DFT results

[r²SCAN] CaAgAs (P-6m2): compression modulus = 60 GPa
[r2SCAN+D3(BJ)] HfSn2S4Se2 (P-3m1): volume = 23.8 Å³ per atom
[GGA-PBEsol] zinc-blende BeS (F-43m), biaxially strained by +1.5% in the (111) plane: orientationally averaged effective hole mass (harmonic average) = 0.470 m0, energy relative to the unstrained structure = 4.390 meV/atom, average in-plane stress (σxx + σyy)/2 (tensile > 0) = 3.282 GPa
[HSE] Ce4CuPt3In2 (Amm2): computed electronic band gap = 0.00 eV